[r²SCAN-D4//ωB97X-D3(BJ)] gas-phase protolysis TaH2Cp2I + HI → TaHCp2I2 + H2 (remark: the same calculation in ωB97M-V missed its lab check on transition metals' reaction enthalpies): ΔH_rxn at 298 K = -67.2 kJ/mol
[r2SCAN] monoclinic HfO₂ [P2₁/c], Sn-on-Hf substitution adjacent to the N interstitial, in its lowest form at each charge (remark: not checked against measurements): lowest diagonal component of the elastic dipole tensor in its principal axes, for charge state -1 and a Fermi level at the valence band edge (positive if it swells the crystal) = 0.7 eV, intermediate principal value of the elastic dipole tensor (positive = expansive) for charge state -1, Fermi level at the VBM = 7.8 eV, elastic dipole tensor, max. principal value (q = -1, EF at VBM, > 0 for expansion) = 11.2 eV
[HSE06] near-interface B_Si–H complex in SiO₂/Si(001) model 3, 7.7 Å into the Si from interface 1 (remark: one site in one model; not checked against measurements): hydrogen binding energy (positive when bound, relative to the free atom) for a charge-conserving reaction at q = -1 = 1.02 eV, binding energy relative to an isolated H atom with the Fermi level at the Si valence band maximum (positive = bound) = 2.29 eV, energy required to remove H as a free atom with EF at the center of the Si bandgap = 1.73 eV, hydrogen binding energy referenced to the free atom for a Fermi level at the silicon conduction band edge (positive when bound) = 1.17 eV
[LAK on r²SCAN geometries] amorphous InZnO_x (In/Zn = 1/2), In atom (bonded to 5 O; 3.53 Å from the defect) at an O vacancy (charge 0; the missing O was bonded to 2 In and 2 Zn; nearest metals In at 1.5 Å, Zn at 1.9 Å, Zn at 2.4 Å, In at 2.5 Å and Zn at 2.9 Å) (remark: such values missed their lab check, which had only other elements; a learned potential made the glass; includes a lasting rearrangement of the glass): C_Q(¹¹⁵In) = 137 MHz
[r2SCAN] beta-Ga₂O₃ [C2/m], Zr-on-Ga substitution adjacent to the H interstitial, charge 0, at a 6-fold site of Ga, Cs symmetry, atom: the defect's H, with 2 Ga, 1 Zr and 4 O as neighbours: single-atom spring constant k_max along the stiffest direction with all other atoms clamped = 8.17 eV/Å², second-largest eigenvalue of the single-atom Hessian (all other atoms frozen) = 5.96 eV/Å², lowest eigenvalue of the single-atom Hessian (all other atoms frozen) = 4.79 eV/Å², EZP(H) − EZP(D) in the harmonic approximation = 70 meV
[PBEsol on HSE06 geometries] rutile SnO₂, Sb-on-Sn substitution adjacent to a Sn monovacancy, charge -2, spin 1/2, about C1 symmetry, nucleus: Sn with 6 O at 1.93 to 2.12 Å, 2.09 Å from the atom with the most spin (remark: not fully relaxed; the isotropic part lacks core polarization): a_iso(¹¹⁹Sn) = 225 MHz, ¹¹⁹Sn dipolar hyperfine coupling T (A∥ = a_iso + 2T) = 4.66 MHz
[HSE06] an N dangling bond (backed by three Ga) with S in place of the N near the interface of SiO2 on the polar faces of Al0.25Ga0.75N, 1.1 Å into the Al0.25Ga0.75N from interface 2, the N face, (000-1), of Al0.25Ga0.75N against SiO2 (remark: one site in one model; shallow levels aren't counted; the carrier is trapped on other atoms nearby): most stable defect charge state with the Fermi energy at the valence-band maximum of Al₀.₂₅Ga₀.₇₅N = 1 e, stable defect charge state at EF = EC of Al₀.₂₅Ga₀.₇₅N = 0.00 e
[LAK on r²SCAN geometries] amorphous Ga-Zn oxide (Ga:Zn = 5:1), 60 Ga atoms, defect-free, quenched sample 8 (remark: such values missed their lab check; a learned potential made the glass): average absolute nuclear quadrupole coupling constant C_Q of ⁷¹Ga across all sites = 15.3 MHz, ⁷¹Ga QCC C_Q (mean magnitude over the 33 atoms with oxygen coordination number 4) = 15.3 MHz, ⁷¹Ga QCC C_Q (mean magnitude over the 25 atoms with oxygen coordination number 5) = 15.3 MHz
[HSE06] V_Si near the interface of ZrO₂ over SiO₂ on Si(001), 1.7 Å into the Si from interface 1, the upper (001) face of Si against SiO2, at a site bonded to 4 Si (remark: one site in one model; one charge is only metastable; a nearby site is lower; a lower state of another sort isn't counted; the defect moves or rebonds away from this site; includes a wider rearrangement of the stack; this method missed its lab check): ε_vert(+2→+1) − EV(Si) = 0.19 eV, reorganisation energy released in charge state +1 after vertical charge transition from +2 = 0.21 eV, ΔQ (+2/+1) = 2.3 amu^½ Å
[rev-vdW-DF2] reaction SiClF₂* → SiF₂* + Cl* on Si-terminated ZrSi₂(021) (axes c < a < b) (remark: not checked against measurements): reaction energy for separately adsorbed reactants and products = -0.57 eV
[HSE06] In vacancy close to the interface between HfO₂ and the In-terminated InAs(001) surface, 6.7 Å into the InAs from interface 2, the lower cation-terminated (001) face of InAs against HfO2, at a site bonded to 4 As (remark: one site in one model; this method missed its lab check): isotropic 75As hyperfine splitting constant of the atom bearing the most spin density, in the -2 charge state = 202.6 MHz
[PBEsol ΔSCF on r²SCAN+rVV10 geometries] bare W(110) surface, O atom (in CO; bonded to C, and to W of the surface; one of 2 alike) of the adsorbed product of the step Co(C5H5)(CO)* → Co(C5H5)* + CO* (earlier: CoCp(CO)2 dissociates at its bond to CO), coverage 0.88 per nm² (remark: not checked against measurements; the product may have lower forms): ΔEB(O 1s) + Φ(adsorbate-free surface), relative to gaseous (C5H5)Co(CO)2, O bonded to C = -2.98 eV
[PBE0-D3(BJ)/SMD//B3LYP-D4] Si-O bond breaking by OH⁻(aq) in SiO₂ modeled as a Si(OH)₃-OSi(OH)₂F cluster, 3 further explicit waters, etchant at 1 mol/L, associative path (remark: this method missed its lab check): relative Gibbs energy of the pre-reactive complex (25 °C, separated reactants as zero) = -48.3 kJ/mol, ΔG‡(TS1) relative to separated reactants (Si–O formation + 2 H transfers, 25 °C) = 19.5 kJ/mol, Gibbs free energy of the intermediate (adduct) relative to the separated reactants at 25 °C = -4.3 kJ/mol, Gibbs energy at 25 °C of the second transition state, where the silicon–oxygen bond breaks, referenced to infinitely separated reactants = 13.9 kJ/mol, ΔG of the product complex vs. separated reactants (25 °C) = -30.9 kJ/mol
[binary-encounter-Bethe (BEB) theory on G0W0 levels//ωB97X-D3(BJ)] gaseous BH(AsH3), name: (arsine)hydridoboron (remark: this method missed its lab check; a ground state's spin is unsure; a species has a lower, rearranged form): peak value of the total electron ionisation cross-section Q_ion = 8.57 Å²
[RPBE] Mn substituting for Si at the (011) twin boundary in MnP-type NiSi, 1.51 solute atoms per nm² (remark: not checked against measurements; the solute's site lies off the boundary plane): segregation energy from the same sort of site in bulk NiSi (negative if bound) at the most stable site = 0.12 eV
[HSE06] cubic BN, C-on-B substitution adjacent to a S-on-N substitution, charge +1, spin 1/2, about C3v symmetry, nucleus: B with 4 N at 1.54 to 1.56 Å, 2.28 Å from the atom with the most spin, mean of 3 alike (remark: in a test radical the isotropic part was over 25% off the all-electron value): isotropic component of the boron-11 hyperfine interaction = 9.47 MHz, A_dip(¹¹B) (A∥ = A_iso + 2A_dip) = 1.02 MHz
[r2SCAN] Si-doped rocksalt Zn₀.₆₇Mg₀.₃₃O with Si on 4.17% of cation sites and charge-compensating cation vacancies on 4.17%, stress-free, one quasi-random Zn28Mg16Si2O48 cell (remark: not checked against measurements): lattice constant a = 4.229 Å
[PBEsol] Rh [Fm3̄m], Ti randomly substituted for Rh, 12.0 per 100 lattice sites: closest Ti···Ti contact = 2.74 Å, shortest Ti–Rh distance = 2.51 Å, closest Rh···Rh contact = 2.59 Å
[PBEsol ΔSCF on r²SCAN+rVV10 geometries] NH/TiN(111) (1 ML, bulk-continuation N sites), N atom (in C7H13N2Ti; bonded to 2 H and Ti; accepting an H bond from N, donating an H bond to N) of the adsorbed product of the step N-Ti(C5H5)(NMe2)2* + NH3 → N-Ti(C5H5)(NH2)(NMe2)* + HNMe2 (earlier: TiCp(NMe2)3 binds at N-H and loses NMe2 as HNMe2), coverage 1.08 per nm² (remark: its lab check passed, but had no case like this; an idealized termination; the product may have lower forms; the hole is probably overscreened in this small cell): EB(N 1s) (EF = 0, calibrated to one experimental line) = 398.20 eV, N 1s chemical shift referenced to the substrate's own N 1s line = 0.76 eV
[PBEsol on HSE06 geometries] 4H-SiC [P63mc], S on C's site next to vanadium (V, which isn't a vacancy) on Si's site, 4H polytype, charge +2, spin 1/2, on the quasi-cubic site of C and the quasi-cubic site of Si, about Cs symmetry, nucleus: C with 4 Si at 1.86 to 1.89 Å, 4.01 Å from the atom with the most spin, mean of 2 alike: isotropic ¹³C hyperfine coupling constant = 10.2 MHz, axial component b of the carbon-13 hyperfine tensor (A∥ = a + 2b) = 1.21 MHz, local spin population from Voronoi analysis = 0.011 electrons
[CCSD(T)//ωB97X-D3(BJ)] electron-impact cracking of WCl₅(SH) gas to WCl₅⁺ + SH + 2e⁻ (remark: not checked against measurements; some of this molecule's thresholds have a large triples correction): minimum energy thermochemically required for the reaction at 0 K = 10.04 eV
[r²SCAN ΔSCF on HSE06 geometries] Al₀.₂₅Ga₀.₇₅N with Si₃N₄ films on its polar faces, Si atom (bonded to 3 N at 1.71 to 1.79 Å and 1 Se at 2.27 Å; bonded to the added Se; 2.1 Å into the amorphous Si3N4 from the interface at the metal face (0001) of Al0.25Ga0.75N) at an N dangling bond (backed by two Si and one Al) with Se in place of the N (charge 0; 1.4 Å into the amorphous Si3N4 from the interface at the metal face (0001) of Al0.25Ga0.75N) in a stack (remark: atoms' shifts narrowly missed their lab check; one small model of the interface; the frozen core made Si's shifts 12% too large in test molecules): silicon 2p binding energy minus its average over the interior of the amorphous Si₃N₄ lacking the defect = -0.28 eV
[transition-state theory with Eckart tunneling on PBE0-D3(BJ)//ωB97X-D3(BJ)] gas-phase oxidative addition of SiH₂Cl₂ at Rh(C₂H₄)₂(acac) to form Rh(SiH₂Cl)(C₂H₄)₂(acac)Cl, acac: acetylacetonate (remark: the same calculation in ωB97M-V missed its lab check on rates; part of the path wasn't followed, so the barrier may be higher; may be far slower at low pressure): log₁₀ of the rate coefficient in cm³ molecule⁻¹ s⁻¹ at 100 °C in the high-pressure limit = -24.8, log₁₀ of the rate coefficient in cm³ molecule⁻¹ s⁻¹ at 200 °C in the high-pressure limit = -22.8, log₁₀ of the rate coefficient in cm³ molecule⁻¹ s⁻¹ at 300 °C in the high-pressure limit = -21.5, log₁₀ of the rate coefficient in cm³ molecule⁻¹ s⁻¹ at 400 °C in the high-pressure limit = -20.6
[r²SCAN+rVV10] single H atom on free-standing monolayer 1H-MoS₂ with O substituting one S in the top layer (remark: the atom probably desorbs more easily than it passes): zero-point correction to the barrier to pass through the sheet from where it lands (from above) = -0.15 eV